DFT results

Calculations on an isolated pair of neutral Ar and Pb atoms (lowest electronic state found, relative to the separate atoms) with scalar-relativistic LDA (remark: not checked against measurements) yield an E_int at R = 0.7 Å of 705.5 eV, an E_int at R = 0.8 Å of 429.8 eV and an E_int at R = 0.9 Å of 272.3 eV.
With scalar-relativistic MP2, we obtain for an isolated neutral Ga–Cd atom pair (state: lowest found, energy reference: free atoms) (remark: not checked against measurements) an E_int at R = 0.8 Å of 427.9 eV, an E_int at R = 0.9 Å of 271.4 eV, an E_int at R = 1 Å of 171.5 eV, an E_int at R = 1.1 Å of 107.0 eV, an E_int at R = 1.2 Å of 67.35 eV and an E_int at R = 1.3 Å of 43.05 eV.
Calculations on an isolated pair of neutral Mg and Ag atoms (lowest electronic state found, relative to the separate atoms) with scalar-relativistic CCSD(T) (remark: not checked against measurements) yield an E_int at R = 1.8 Å of 2.614 eV, an E_int at R = 2 Å of 0.617 eV, an E_int at R = 2.2 Å of -0.280 eV and an E_int at R = 2.4 Å of -0.621 eV.
Calculations on an isolated pair of neutral Ne and Zr atoms (lowest electronic state found, relative to the separate atoms) with scalar-relativistic MP2 (remark: not checked against measurements) yield an E_int at R = 2.6 Å of 0.341 eV and an E_int at R = 2.8 Å of 0.240 eV.
Calculations on an isolated pair of neutral Zn and Ge atoms (lowest electronic state found, relative to the separate atoms) with scalar-relativistic MP2 (remark: not checked against measurements) yield an E_int at R = 1.2 Å of 38.83 eV, an E_int at R = 1.3 Å of 24.61 eV, an E_int at R = 1.4 Å of 15.66 eV, an E_int at R = 1.5 Å of 9.907 eV, an E_int at R = 1.6 Å of 6.151 eV and an E_int at R = 1.8 Å of 1.820 eV.
With scalar-relativistic r2SCAN, we obtain for an isolated neutral Tl–Tl atom pair (state: lowest found, energy reference: free atoms) (remark: not checked against measurements; lacks spin-orbit coupling, which matters here) an E_int at R = 2 Å of 4.863 eV, an E_int at R = 2.2 Å of 1.238 eV, an E_int at R = 2.4 Å of -0.303 eV and an E_int at R = 2.6 Å of -0.895 eV.
Calculations on an isolated neutral La–La atom pair (state: lowest found, energy reference: free atoms) with scalar-relativistic LDA (remark: not checked against measurements) yield an E_int at R = 2.4 Å of -3.453 eV and an E_int at R = 2.6 Å of -3.700 eV.
With scalar-relativistic ωB97M-V, we obtain for an isolated neutral Fe–Sr atom pair (state: lowest found, energy reference: free atoms) (remark: not checked against measurements) an E_int at R = 1.2 Å of 40.84 eV, an E_int at R = 1.3 Å of 25.81 eV, an E_int at R = 1.4 Å of 16.51 eV, an E_int at R = 1.5 Å of 10.71 eV, an E_int at R = 1.6 Å of 6.969 eV and an E_int at R = 1.8 Å of 3.458 eV.
With scalar-relativistic MP2, we obtain for an isolated neutral Rb–Tl atom pair (state: lowest found, energy reference: free atoms) (remark: not checked against measurements; lacks spin-orbit coupling, which matters here) an E_int at R = 1.8 Å of 13.82 eV, an E_int at R = 2 Å of 7.134 eV, an E_int at R = 2.2 Å of 3.618 eV, an E_int at R = 2.4 Å of 1.741 eV, an E_int at R = 2.6 Å of 0.762 eV and an E_int at R = 2.8 Å of 0.287 eV.
With scalar-relativistic r2SCAN, we obtain for an isolated neutral Al–Mn atom pair (state: lowest found, energy reference: free atoms) (remark: not checked against measurements) an E_int at R = 0.15 Å of 11077.6 eV, an E_int at R = 0.2 Å of 6324.6 eV, an E_int at R = 0.25 Å of 4014.4 eV, an E_int at R = 0.3 Å of 2703.3 eV, an E_int at R = 0.35 Å of 1825.7 eV and an E_int at R = 0.4 Å of 1267.8 eV.
Calculations on an isolated neutral P–V atom pair (state: lowest found, energy reference: free atoms) with scalar-relativistic LDA (remark: not checked against measurements) yield an E_int at R = 1.6 Å of -0.418 eV, an E_int at R = 1.8 Å of -3.469 eV and an E_int at R = 2 Å of -4.236 eV.
Calculations on an isolated neutral Ne–Co atom pair (state: lowest found, energy reference: free atoms) with scalar-relativistic LDA (remark: not checked against measurements) yield an E_int at R = 0.15 Å of 9265.4 eV, an E_int at R = 0.2 Å of 5256.0 eV, an E_int at R = 0.25 Å of 3287.2 eV, an E_int at R = 0.3 Å of 2215.6 eV, an E_int at R = 0.35 Å of 1518.3 eV and an E_int at R = 0.4 Å of 1038.6 eV.
Calculations on an isolated pair of neutral O and Si atoms (lowest electronic state found, relative to the separate atoms) with scalar-relativistic CCSD(T) (remark: not checked against measurements) yield an E_int at R = 0.8 Å of 69.43 eV, an E_int at R = 0.9 Å of 36.07 eV, an E_int at R = 1 Å of 15.70 eV, an E_int at R = 1.1 Å of 3.873 eV, an E_int at R = 1.2 Å of -2.712 eV and an E_int at R = 1.3 Å of -6.139 eV.
Calculations on an isolated neutral Ru–Hg atom pair (state: lowest found, energy reference: free atoms) with scalar-relativistic LDA (remark: not checked against measurements) yield an E_int at R = 0.9 Å of 441.5 eV, an E_int at R = 1 Å of 273.5 eV, an E_int at R = 1.1 Å of 174.0 eV, an E_int at R = 1.2 Å of 112.7 eV, an E_int at R = 1.3 Å of 73.37 eV and an E_int at R = 1.4 Å of 47.80 eV.
Calculations on an isolated neutral Be–P atom pair (state: lowest found, energy reference: free atoms) with scalar-relativistic PBE0 (remark: not checked against measurements) yield an E_int at R = 0.7 Å of 71.01 eV, an E_int at R = 0.8 Å of 46.95 eV, an E_int at R = 0.9 Å of 32.22 eV, an E_int at R = 1 Å of 22.20 eV, an E_int at R = 1.1 Å of 14.85 eV and an E_int at R = 1.2 Å of 9.464 eV.
With scalar-relativistic MP2, we obtain for an isolated neutral S–As atom pair (state: lowest found, energy reference: free atoms) (remark: not checked against measurements) an E_int at R = 0.9 Å of 133.7 eV, an E_int at R = 1 Å of 87.99 eV, an E_int at R = 1.1 Å of 57.23 eV, an E_int at R = 1.2 Å of 35.91 eV, an E_int at R = 1.3 Å of 21.26 eV and an E_int at R = 1.4 Å of 11.43 eV.
Calculations on an isolated pair of neutral Na and Br atoms (lowest electronic state found, relative to the separate atoms) with scalar-relativistic Hartree-Fock (remark: not checked against measurements) yield an E_int at R = 1.8 Å of 1.437 eV and an E_int at R = 2 Å of -1.118 eV.
Calculations on an isolated neutral P–S atom pair (state: lowest found, energy reference: free atoms) with scalar-relativistic CCSD(T) (remark: not checked against measurements) yield an E_int at R = 0.125 Å of 12000.4 eV, an E_int at R = 0.15 Å of 8769.4 eV, an E_int at R = 0.2 Å of 5075.2 eV, an E_int at R = 0.25 Å of 3189.9 eV, an E_int at R = 0.3 Å of 2157.9 eV and an E_int at R = 0.35 Å of 1560.3 eV.
With scalar-relativistic PBE0, we obtain for an isolated neutral Na–Sr atom pair (state: lowest found, energy reference: free atoms) (remark: not checked against measurements) an E_int at R = 3 Å of 0.167 eV, an E_int at R = 3.25 Å of -0.095 eV and an E_int at R = 3.5 Å of -0.225 eV.
With scalar-relativistic ωB97M-V, we obtain for an isolated pair of neutral Pd atoms (lowest electronic state found, relative to the separate atoms) (remark: not checked against measurements) an E_int at R = 2.4 Å of -0.229 eV.
Calculations on an isolated neutral Br–Rh atom pair (state: lowest found, energy reference: free atoms) with scalar-relativistic PBE0 (remark: not checked against measurements) yield an E_int at R = 0.9 Å of 288.8 eV, an E_int at R = 1 Å of 178.6 eV, an E_int at R = 1.1 Å of 110.3 eV, an E_int at R = 1.2 Å of 68.12 eV, an E_int at R = 1.3 Å of 41.86 eV and an E_int at R = 1.4 Å of 25.33 eV.
With scalar-relativistic r2SCAN, we obtain for an isolated neutral Co–Nb atom pair (state: lowest found, energy reference: free atoms) (remark: not checked against measurements) an E_int at R = 0.25 Å of 11208.9 eV, an E_int at R = 0.3 Å of 7264.3 eV, an E_int at R = 0.35 Å of 4846.0 eV, an E_int at R = 0.4 Å of 3376.7 eV, an E_int at R = 0.45 Å of 2410.8 eV and an E_int at R = 0.5 Å of 1758.7 eV.
With scalar-relativistic r2SCAN, we obtain for an isolated neutral Ge–Os atom pair (state: lowest found, energy reference: free atoms) (remark: not checked against measurements) an E_int at R = 0.8 Å of 482.0 eV and an E_int at R = 0.9 Å of 292.4 eV.
Calculations on an isolated pair of neutral Li and Rh atoms (lowest electronic state found, relative to the separate atoms) with scalar-relativistic ωB97M-V (remark: not checked against measurements) yield an E_int at R = 0.8 Å of 59.07 eV, an E_int at R = 0.9 Å of 35.32 eV, an E_int at R = 1 Å of 20.88 eV, an E_int at R = 1.1 Å of 12.22 eV, an E_int at R = 1.2 Å of 7.088 eV and an E_int at R = 1.3 Å of 4.064 eV.
Calculations on an isolated neutral As–Te atom pair (state: lowest found, energy reference: free atoms) with scalar-relativistic r2SCAN (remark: not checked against measurements) yield an E_int at R = 0.8 Å of 511.0 eV, an E_int at R = 0.9 Å of 312.7 eV, an E_int at R = 1 Å of 195.8 eV, an E_int at R = 1.1 Å of 126.1 eV, an E_int at R = 1.2 Å of 82.83 eV and an E_int at R = 1.3 Å of 54.73 eV.
With scalar-relativistic PBE0, we obtain for an isolated neutral Li–Mg atom pair (state: lowest found, energy reference: free atoms) (remark: not checked against measurements) an E_int at R = 2 Å of 1.246 eV, an E_int at R = 2.2 Å of 0.543 eV, an E_int at R = 2.4 Å of 0.118 eV and an E_int at R = 2.6 Å of -0.118 eV.
Calculations on an isolated neutral He–Na atom pair (state: lowest found, energy reference: free atoms) with scalar-relativistic LDA (remark: not checked against measurements) yield an E_int at R = 0.6 Å of 54.38 eV, an E_int at R = 0.7 Å of 36.37 eV, an E_int at R = 0.8 Å of 23.80 eV, an E_int at R = 0.9 Å of 15.37 eV, an E_int at R = 1 Å of 9.874 eV and an E_int at R = 1.1 Å of 6.337 eV.
Calculations on an isolated pair of neutral Re and Au atoms (lowest electronic state found, relative to the separate atoms) with scalar-relativistic ωB97M-V (remark: not checked against measurements) yield an E_int at R = 0.45 Å of 7780.9 eV, an E_int at R = 0.5 Å of 5437.7 eV, an E_int at R = 0.6 Å of 2776.1 eV, an E_int at R = 0.7 Å of 1533.0 eV, an E_int at R = 0.8 Å of 883.4 eV and an E_int at R = 0.9 Å of 524.7 eV.
With scalar-relativistic MP2, we obtain for an isolated neutral Rh–Ta atom pair (state: lowest found, energy reference: free atoms) (remark: not checked against measurements) an E_int at R = 0.4 Å of 7437.1 eV, an E_int at R = 0.45 Å of 5162.1 eV, an E_int at R = 0.5 Å of 3622.8 eV, an E_int at R = 0.6 Å of 1923.7 eV, an E_int at R = 0.7 Å of 1090.0 eV and an E_int at R = 0.9 Å of 366.0 eV.
Calculations on an isolated neutral F–Ca atom pair (state: lowest found, energy reference: free atoms) with scalar-relativistic MP2 (remark: not checked against measurements) yield an E_int at R = 1.5 Å of -2.166 eV and an E_int at R = 1.6 Å of -3.926 eV.
Calculations on an isolated pair of neutral Na and Au atoms (lowest electronic state found, relative to the separate atoms) with scalar-relativistic LDA (remark: not checked against measurements) yield an E_int at R = 1.2 Å of 42.30 eV, an E_int at R = 1.3 Å of 26.65 eV, an E_int at R = 1.4 Å of 16.55 eV, an E_int at R = 1.5 Å of 9.961 eV, an E_int at R = 1.6 Å of 5.592 eV and an E_int at R = 1.8 Å of 0.672 eV.
Calculations on an isolated neutral S–Ru atom pair (state: lowest found, energy reference: free atoms) with scalar-relativistic r2SCAN (remark: not checked against measurements) yield an E_int at R = 0.6 Å of 739.3 eV, an E_int at R = 0.7 Å of 449.2 eV, an E_int at R = 0.8 Å of 278.1 eV, an E_int at R = 0.9 Å of 168.2 eV, an E_int at R = 1 Å of 100.9 eV and an E_int at R = 1.1 Å of 61.07 eV.